{"formula": "TbGa2", "sg": "P6/mmm, no. 191", "xc": "DFT (r2SCAN)", "principal component of the electric field gradient at the gallium site [×10²¹ V/m²]": 0.58, "η of the EFG at Ga": 0.00, "magnitude of the Ga quadrupole coupling constant [MHz]": 2.39, "highest Ga NQR frequency [MHz]": 1.19}
{"formula": "CsCdSnCl5", "sg": "C2/c, no. 15", "xc": "r²SCAN+rVV10", "principal component of the electric field gradient at the cesium site [×10²¹ V/m²]": 6.48, "η of the EFG at Cs": 0.14, "magnitude of the Cs quadrupole coupling constant [MHz]": 0.538, "highest Cs NQR frequency [MHz]": 0.115, "principal component of the electric field gradient at the cadmium site [×10²¹ V/m²]": -4.62, "η of the EFG at Cd": 0.66}
{"formula": "Ho4GaSbS9", "sg": "Aea2", "xc": "DFT (r2SCAN)", "principal component of the electric field gradient at the gallium site [×10²¹ V/m²]": -1.93, "η of the EFG at Ga": 0.49, "magnitude of the Ga quadrupole coupling constant [MHz]": 7.96, "highest Ga NQR frequency [MHz]": 4.14, "principal component of the electric field gradient at the antimony site [×10²¹ V/m²]": -25.4, "η of the EFG at Sb": 0.65}
{"formula": "LiTlNpS3", "sg": "Cmcm, no. 63", "xc": "DFT (r2SCAN)", "principal component of the electric field gradient at the lithium site [×10²¹ V/m²]": -0.086, "η of the EFG at Li": 0.52, "magnitude of the Li quadrupole coupling constant [MHz]": 0.083, "highest Li NQR frequency [MHz]": 0.043, "principal component of the electric field gradient at the thallium site [×10²¹ V/m²]": -4.18, "η of the EFG at Tl": 0.61}
{"formula": "Cs6OCl4", "sg": "R-3c, no. 167", "xc": "r²SCAN+rVV10", "principal component of the electric field gradient at the cesium site [×10²¹ V/m²]": -6.78, "η of the EFG at Cs": 0.59, "magnitude of the Cs quadrupole coupling constant [MHz]": 0.562, "highest Cs NQR frequency [MHz]": 0.116, "principal component of the electric field gradient at the oxygen site [×10²¹ V/m²]": 0.134, "η of the EFG at O": 0.00}
{"formula": "CuSi3P4", "sg": "Fmm2", "xc": "DFT (r2SCAN)", "principal component of the electric field gradient at the copper site [×10²¹ V/m²]": -0.81, "η of the EFG at Cu": 0.46, "magnitude of the Cu quadrupole coupling constant [MHz]": 4.33, "highest Cu NQR frequency [MHz]": 2.24}
{"formula": "RbCmSiS4", "sg": "Pnma", "xc": "r²SCAN+rVV10", "principal component of the electric field gradient at the rubidium site [×10²¹ V/m²]": 3.02, "η of the EFG at Rb": 0.20, "magnitude of the Rb quadrupole coupling constant [MHz]": 9.76, "highest Rb NQR frequency [MHz]": 4.91, "principal component of the electric field gradient at the silicon site [×10²¹ V/m²]": -1.11, "η of the EFG at Si": 0.17}
{"formula": "Be2B24C", "sg": "C222, no. 21", "xc": "DFT (r2SCAN)", "principal component of the electric field gradient at the carbon site [×10²¹ V/m²]": 0.51, "η of the EFG at C": 0.46}
{"formula": "Sr2Ir4GeAs3", "sg": "P-4m2", "xc": "DFT (r2SCAN)", "principal component of the electric field gradient at the strontium site [×10²¹ V/m²]": 1.27, "η of the EFG at Sr": 0.98, "magnitude of the Sr quadrupole coupling constant [MHz]": 9.37, "highest Sr NQR frequency [MHz]": 1.43, "principal component of the electric field gradient at the germanium site [×10²¹ V/m²]": -8.27, "η of the EFG at Ge": 0.00}
{"formula": "LiGeF5", "sg": "C2/c, no. 15", "xc": "DFT (r2SCAN)", "principal component of the electric field gradient at the lithium site [×10²¹ V/m²]": -0.097, "η of the EFG at Li": 0.08, "magnitude of the Li quadrupole coupling constant [MHz]": 0.094, "highest Li NQR frequency [MHz]": 0.047, "principal component of the electric field gradient at the germanium site [×10²¹ V/m²]": 13.6, "η of the EFG at Ge": 0.01}
{"formula": "NbVW", "sg": "Cmme, no. 67", "xc": "DFT (r2SCAN)", "principal component of the electric field gradient at the niobium site [×10²¹ V/m²]": -5.41, "η of the EFG at Nb": 0.93, "magnitude of the Nb quadrupole coupling constant [MHz]": 41.9, "highest Nb NQR frequency [MHz]": 6.46, "principal component of the electric field gradient at the vanadium site [×10²¹ V/m²]": 0.41, "η of the EFG at V": 0.30}
{"formula": "ZrNiP2", "sg": "Pnma", "xc": "DFT (r2SCAN)", "principal component of the electric field gradient at the zirconium site [×10²¹ V/m²]": 5.24, "η of the EFG at Zr": 0.08, "magnitude of the Zr quadrupole coupling constant [MHz]": 22.3, "highest Zr NQR frequency [MHz]": 6.69, "principal component of the electric field gradient at the nickel site [×10²¹ V/m²]": -2.19, "η of the EFG at Ni": 0.19}
{"formula": "TaFeB3", "sg": "Cmcm", "xc": "DFT (r2SCAN)", "principal component of the electric field gradient at the tantalum site [×10²¹ V/m²]": 10.4, "η of the EFG at Ta": 0.88, "magnitude of the Ta quadrupole coupling constant [MHz]": 799, "highest Ta NQR frequency [MHz]": 157, "principal component of the electric field gradient at the iron site [×10²¹ V/m²]": -5.22, "η of the EFG at Fe": 0.54}
{"formula": "LiYCoF6", "sg": "P42nm, no. 102", "xc": "r²SCAN+U", "principal component of the electric field gradient at the cobalt site [×10²¹ V/m²]": -9.82, "η of the EFG at Co": 0.13, "magnitude of the Co quadrupole coupling constant [MHz]": 99.8, "highest Co NQR frequency [MHz]": 21.3}
{"formula": "Mg2ScTi3S8", "sg": "R-3m", "xc": "DFT (r2SCAN)", "principal component of the electric field gradient at the magnesium site [×10²¹ V/m²]": -0.40, "η of the EFG at Mg": 0.00, "magnitude of the Mg quadrupole coupling constant [MHz]": 1.91, "highest Mg NQR frequency [MHz]": 0.574, "principal component of the electric field gradient at the scandium site [×10²¹ V/m²]": -0.44, "η of the EFG at Sc": 0.00}
{"formula": "PbHgMnCl6", "sg": "P-31c", "xc": "r²SCAN+U+rVV10", "principal component of the electric field gradient at the chlorine site [×10²¹ V/m²]": -9.60, "η of the EFG at Cl": 0.47, "magnitude of the Cl quadrupole coupling constant [MHz]": 19.0, "highest Cl NQR frequency [MHz]": 9.83}
{"formula": "YAg2SnCl8", "sg": "P2/m, no. 10", "xc": "r²SCAN+rVV10", "principal component of the electric field gradient at the silver site [×10²¹ V/m²]": 3.97, "η of the EFG at Ag": 0.04, "principal component of the electric field gradient at the yttrium site [×10²¹ V/m²]": -4.51, "η of the EFG at Y": 0.95, "principal component of the electric field gradient at the tin site [×10²¹ V/m²]": -7.23, "η of the EFG at Sn": 0.56}
{"formula": "SnN2F2", "sg": "Cm, no. 8", "xc": "r²SCAN+rVV10", "principal component of the electric field gradient at the tin site [×10²¹ V/m²]": -22.4, "η of the EFG at Sn": 0.73}
{"formula": "SrY2Si6", "sg": "P6/mmm, no. 191", "xc": "DFT (r2SCAN)", "principal component of the electric field gradient at the silicon site [×10²¹ V/m²]": -2.12, "η of the EFG at Si": 0.50}
{"formula": "LiTlZrF6", "sg": "P-31c, no. 163", "xc": "DFT (r2SCAN)", "principal component of the electric field gradient at the lithium site [×10²¹ V/m²]": -0.063, "η of the EFG at Li": 0.00, "magnitude of the Li quadrupole coupling constant [MHz]": 0.061, "highest Li NQR frequency [MHz]": 0.031, "principal component of the electric field gradient at the thallium site [×10²¹ V/m²]": -5.20, "η of the EFG at Tl": 0.00}
{"formula": "TaVO5", "sg": "Pnma, no. 62", "xc": "DFT (r2SCAN)", "principal component of the electric field gradient at the tantalum site [×10²¹ V/m²]": 2.88, "η of the EFG at Ta": 0.58, "magnitude of the Ta quadrupole coupling constant [MHz]": 221, "highest Ta NQR frequency [MHz]": 45.7, "principal component of the electric field gradient at the vanadium site [×10²¹ V/m²]": -0.81, "η of the EFG at V": 0.47}
{"formula": "Sc2Cr4Co3C3", "sg": "C2/c, no. 15", "xc": "DFT (r2SCAN)", "principal component of the electric field gradient at the scandium site [×10²¹ V/m²]": 2.16, "η of the EFG at Sc": 0.46, "magnitude of the Sc quadrupole coupling constant [MHz]": 11.5, "highest Sc NQR frequency [MHz]": 2.41}
{"formula": "SrAg5", "sg": "P6/mmm, no. 191", "xc": "DFT (r2SCAN)", "principal component of the electric field gradient at the strontium site [×10²¹ V/m²]": 4.66, "η of the EFG at Sr": 0.00, "magnitude of the Sr quadrupole coupling constant [MHz]": 34.3, "highest Sr NQR frequency [MHz]": 5.72}
{"formula": "Gd3Cu2Ge4", "sg": "C2/m, no. 12", "xc": "DFT (r2SCAN)", "principal component of the electric field gradient at the copper site [×10²¹ V/m²]": 3.08, "η of the EFG at Cu": 0.57, "magnitude of the Cu quadrupole coupling constant [MHz]": 16.4, "highest Cu NQR frequency [MHz]": 8.62}